With PBEsol, we obtain for a substitutional S dopant in Ge (q = +2) (remark: from a small supercell, whose images affect the defect strongly; the host's gap nearly or wholly closes in this functional; the force constants are rough; sensitive to a small gap between the defect's levels) a force constant k of the S–Ge stretch (4 nearest Ge atoms) of 1.3 eV/Å².